{"compound": "Mn2AuAl", "space_group": "P4/mmm", "method": "PBE", "magnetic moment [μ_B/atom]": 0.00}
{"compound": "FePb2TaO6", "space_group": "Fm-3m", "system": "-3% uniaxial strain along [001]", "method": "HSE06", "remark": "not the ground state", "magnetic moment [μ_B/atom]": 0.50}